Simulation summary

formula; symmetry; theory; result
ZnSeO4·H2O; C2/c; r²SCAN; energy separation between the two highest valence bands 0.13 eV
HfNb4Ir5; P4/mmm; r²SCAN; "volume-normalized absorption cross section of a small nanosphere in water (400–700 nm) 7.9 μm²/μm³; volume-normalized absorption cross section of a small nanosphere in water (700–1350 nm) 7.0 μm²/μm³"